compound	space group	system	experiment	theory	remark	result
β-InSe	P6_3/mmc, no. 194	biaxially strained by -0.8% in the (0001) plane	-	MACE-MPA-0+D3(BJ) (machine-learned potential)	-	lowest zone-centre optic mode frequency (negative when imaginary) 15.97 cm-1
tetragonal ordered Sr0.5Ba0.5TiO3	P4/mmm, no. 123	-	-	MACE-MPA-0 (machine-learned potential)	-	volume per atom 13 Å3/atom
hexagonal SiO2	P6_222, no. 180	(10-10)-plane biaxial strain: +2.4%, cell clamped out of plane	unstrained SiO2 (quartz, P3121): band gap = 9.0 eV (approximate)	WC	-	calculated band-gap energy 5.6 eV
trigonal ordered MoSe0.25Te1.75	P3m1, no. 156	+1% [1-100] uniaxial strain, lateral dimensions fixed	-	rev-vdW-DF2	-	electron effective mass m* 0.81 m0
rhombohedral CoNiSi4	R-3m, no. 166	-	-	WC	-	near-Fermi-level density of states (DOS, window half-width ≈ 0.2 eV) 0.172 states/eV per atom
monoclinic ordered ZrSi0.75Ge0.25	P2/m, no. 10	-	-	PET-OMAD-S (machine-learned potential)	-	ΔEf -0.6 eV per atom
tetragonal BaPdNiAs2	I-4m2, no. 119	biaxially strained by +0.5% in the (110) plane	-	DFT-PBEsol	-	out-of-plane strain normal to (110) -0.540 %
hexagonal GaBC	P-6m2, no. 187	-	-	DFT-PBE	-	volume per atom 11 Å3/atom
monoclinic ordered Sn0.125Si0.875	Cm, no. 8	-	-	DFT-r2SCAN	-	volume per atom 22 Å3/atom
cubic Ni4TiSiO8	F-43m, no. 216	uniaxial [001] strain of +0.8%	-	DFT-PBEsol	-	volume per atom 10 Å3/atom
tetragonal Zr2W3N5	I4/mmm, no. 139	-	-	DFT-r2SCAN	-	calculated band-gap energy 0.0 eV
Ru2Si	P63/mmc	at 3 GPa	-	DFT (LDA)	-	net magnetization 0.0 μ_B/atom
hexagonal LiSrP	P-62m, no. 189	-	-	PET-OMat-S (machine-learned potential)	without LO-TO splitting	highest phonon wavenumber at q = 0 (without LO–TO splitting) 330 cm-1
monoclinic ordered WS1.2Se0.8	Cm, no. 8	-	-	GFN1-xTB (tight binding)	-	bulk modulus B0 60 GPa
trigonal CuCoNiAl3	P3m1, no. 156	-	-	DFT-PBE	-	ρ 5.886 g cm⁻³; mean distance to the closest neighbouring atom 2.486 Å; a-axis length 4.100 Å; unit cell dimension c 5.078 Å; average Cu-site bond length (8 nearest neighbors) 2.527 Å
orthorhombic BaGe	Cmcm, no. 63	-	-	DFT-PBE	doubtful	average electron speed at the Fermi level 2.975 10⁵ m/s